Calculated properties

neutral Sb atom interacting with a neutral Xe atom in vacuum, lowest electronic state found, classical scattering by the repulsive part of the potential, by centre-of-mass energy | scalar-relativistic LDA (remark: not checked against measurements) | cross section for momentum transfer at an energy of 100 eV: 6.14 Å² | cross section for momentum transfer at an energy of 300 eV: 3.83 Å² | cross section for momentum transfer at an energy of 1000 eV: 2.14 Å² | cross section for momentum transfer at an energy of 3000 eV: 1.14 Å²
low quartz (silica), substitutional Fe on the Si site, charge -1, spin 5/2, about C2 symmetry, nucleus: O with 2 Si at 1.61 to 1.63 Å, 4.31 Å from the atom with the most spin, mean of 2 alike | DD-PBE0 on HSE06 geometries | isotropic ¹⁷O hyperfine constant A_iso: -0.30 MHz | anisotropic ¹⁷O hyperfine coupling constant b (A∥ = a + 2b): -0.23 MHz | ¹⁷O NQCC: -5.16 MHz | Voronoi spin population of the atom: 0.004 electrons
SiBr3CH3(ads) on NbSi2(10-12) with Si termination | optB88-vdW//rev-vdW-DF2 (remark: the same calculation in rev-vdW-DF2 missed its lab check) | adsorption energy E_ads (negative = bound): -0.56 eV | formation energy ΔEf with respect to gaseous CH4, SiH4, HBr and H2: -2.88 eV
low-density amorphous structure of InGaZnO4 at 5.53 grams per cubic centimetre, O atom (bonded to 3 In and 1 Zn; 3.64 Å from the defect) at an O vacancy holding one H (charge +1; as H on metal; the missing O was bonded to 3 In and 1 Zn; nearest metals In at 1.8 Å, In at 2.5 Å, In at 2.8 Å, In at 2.9 Å and Zn at 3.0 Å) | LAK on r2SCAN geometries (remark: such values missed their lab check; a learned potential made the glass) | ¹⁷O NMR quadrupolar coupling parameter C_Q: 2.34 MHz
an O vacancy near the interface of amorphous Al2O3 on amorphous In3GaZn2O8, 5.2 Å into the amorphous Al2O3 from interface 1, total charge +1, reaction: H in the O vacancy → the vacancy + H on a nearby anion | HSE06 + transition-state theory with a kT/h prefactor (remark: one path at one site in one model; may include a change elsewhere in the stack; not checked against measurements) | log10 of the zero-point-energy-corrected forward reaction frequency in Hz (s⁻¹) at 125 °C: -30.9 | log10 of the zero-point-energy-corrected forward reaction frequency in Hz (s⁻¹) at 400 °C: -12.8 | decadic logarithm of the ZPVE-corrected rate constant of the reverse reaction in s⁻¹ at 125 °C: -3.5 | decadic logarithm of the ZPVE-corrected rate constant of the reverse reaction in s⁻¹ at 400 °C: 3.4
gas-phase reaction In(Me-amd)3 → In(Me-amd)2 + Me-amd, Me-amd: N,N'-dimethylacetamidinato | a collision-limit estimate on ωB97M-V//PBE0-D3(BJ) (remark: not checked against measurements) | upper bound on log10(k∞/s⁻¹) at 200 °C: -15.7 | upper bound on log10(k∞/s⁻¹) at 300 °C: -9.4 | upper bound on log10(k∞/s⁻¹) at 400 °C: -4.9
CO on Si-terminated hexagonal MoSi2(10-11) | RPBE//rev-vdW-DF2 (remark: the same calculation in rev-vdW-DF2 missed its lab check on binding energies) | adsorption free energy in the harmonic approximation at 200 °C and 10 Pa: 0.21 eV | adsorption free energy in the harmonic approximation at 300 °C and 10 Pa: 0.44 eV | adsorption free energy in the harmonic approximation at 400 °C and 10 Pa: 0.67 eV
Σ3 (112)[1-10] symmetric tilt grain boundary in rock-salt ZrN | r2SCAN + Landauer transport (remark: this method missed its lab check on pure metals' clean boundaries) | RA: 1.51 fΩ m² | electron reflection coefficient R (mean): 63.2 % | Landauer G/A: 0.4184 ×10¹⁵ S/m²
single NO molecule on freestanding ML h-BN with one O-substituted nanopore (central N + 3 nearest neighbors removed, 6 edge atoms replaced), in its physisorption well on the way in | r2SCAN+rVV10 | minimum molecule–sheet distance d(N_mol–B_sheet): 3.38 Å | minimum molecule–sheet distance d(O_mol–B_sheet): 3.37 Å | N-O bond length in the molecule: 1.158 Å | maximal single-atom displacement in the host sheet: 0.07 Å | net spin magnetic moment μs: 1 Bohr magnetons
added Na atom in a-Al3O3N, charge +1, mean over cells | r2SCAN (remark: a learned potential made the glass) | atoms-in-molecules charge of Na at the migration TS: 0.84 e | transition-state total magnetic moment for migration: 0 Bohr magnetons | first-neighbor distance of Na at the saddle point for migration: 2.09 Å | host strain energy at the saddle point of the hop: 2.31 eV
wurtzite AlN:Hf with 18.8% cation-site substitution and 6.25% of cation sites vacant for charge compensation, stress-free, one quasi-random Al36Hf9N48 cell | r2SCAN (remark: not checked against measurements) | lattice parameter a: 3.222 Å | lattice constant c: 4.960 Å
gaseous Co(EtCp)2, 10 Pa in 100 Pa of N2 | unimolecular rate theory on PBE0-D3(BJ) (remark: the same calculation in ωB97M-V missed its lab check on main-group rates; a ground state's spin is unsure) | log₁₀ k_uni,tot (s⁻¹), upper bound for one-step decomposition at T = 100 °C: -20.3 | log₁₀ k_uni,tot (s⁻¹), upper bound for one-step decomposition at T = 200 °C: -12.2 | log₁₀ k_uni,tot (s⁻¹), upper bound for one-step decomposition at T = 300 °C: -7.0 | log₁₀ k_uni,tot (s⁻¹), upper bound for one-step decomposition at T = 400 °C: -3.3 | temperature giving an upper bound of 0.01 s⁻¹ on the total first-order rate constant for one-step unimolecular decomposition: 445 °C
the gas-phase dissociative electron attachment e⁻ + TiF3Cl → TiF2Cl + F⁻ | PBE0-D3(BJ)//ωB97X-D3(BJ) (remark: not checked against measurements) | 0 K thermochemical threshold energy: 2.25 eV
SiI4* on the Ni-terminated δ-Ni2Si(100) surface (axes b < a < c) | rev-vdW-DF2 (remark: some starts fell apart, so it may be short-lived) | d(I_ads–Ni_surf), shortest: 2.50 Å | r_max(I–Si), adsorbate-internal bonds: 2.56 Å
perovskite (SrTiO3)_8 containing 1 Ti-site In and 1 O-site F, lowest arrangement found, stress-free, space group P1, pseudocubic axes a ≤ b ≤ c | PBEsol on r2SCAN+rVV10 geometries (remark: not checked against measurements) | average Born effective charge of F along the a axis: -1.35 e | average Born effective charge of F along the b axis: -1.38 e | mean Z*cc(F): -2.36 e
regular Si-O bond near the interface of HfO2/SiO2 on Si0.75Ge0.25(001) strained to Si, 0.5 Å into the amorphous SiO2 from interface 1, the upper (001) face of Si0.75Ge0.25 against SiO2, total charge 0, reaction: Si-O + NH3 → Si-NH2 + H-O | HISS + transition-state theory with a kT/h prefactor (remark: one path at one site in one model; may include a change elsewhere in the stack; the products have a lower arrangement; not checked against measurements) | decadic logarithm of the ZPVE-corrected rate constant of the reverse reaction in s⁻¹ at 125 °C: 5.6 | decadic logarithm of the ZPVE-corrected rate constant of the reverse reaction in s⁻¹ at 400 °C: 8.8